First-principles data

1. BaRh₂SnSb [P4/nmm, no. 129], Mössbauer hyperfine parameters of 121Sb: r2SCAN δ_IS (Sb, rel. to InSb) 1.42 mm/s, Sb quadrupole coupling constant 1.10 mm/s, EFG V_zz (Sb) -2.52 ×10²¹ V/m², EFG asymmetry (Sb) 0.00